Sc3Se2S (space group No. 71), (001) face, 17.1 Å slab / MS-B86bl (remark: doubtful: it includes the strain energy of another functional's geometry) / surface energy γ 0.59 J/m2
BaIrGa2 (space group No. 194), point defect Zn_Ga, site fraction 1/16 / PBEsol / DOS near E_F (about ±0.4 eV) 0.703 states/eV per atom